{"compound": "amorphous HfO2 bearing 6.7 OH groups per square nanometer", "system": "surface Hf atom (bonded to 6 O, and to N of the adsorbate; 3.2 Å below the adsorbate-free surface's top heavy atom) beside intact adsorbed tBuNH2, surface coverage 0.84 nm⁻²", "method": "HSE06 ΔSCF on r2SCAN+rVV10 geometries", "remark": "its lab check passed, but had no case like this; one small patch, and a learned potential made the glass; its calibration, in a metal, may not carry over; less sure for a transition metal in a compound", "Hf 4f7/2 core-level binding energy (CLBE, from the surface's pre-adsorption vacuum level, aligned to one measured peak) [eV]": 20.72}